[AM05] Cs2KVBr6 in Fm-3m: magnetic moment per atom = 0.20 μ_B/atom
[r2SCAN meta-GGA] V4Fe5Ge in P4/mmm, no. 123 (remark: doubtful): magnetic moment per atom = 0.48 μ_B/atom
[HSE06 hybrid DFT] Ir3Co in I4/mmm, -2% uniaxial strain along [001]: magnetic moment per atom = 0.68 μ_B/atom
[AM05] WNi7 in Fm-3m, no. 225: magnetic moment per atom = 0.00 μ_B/atom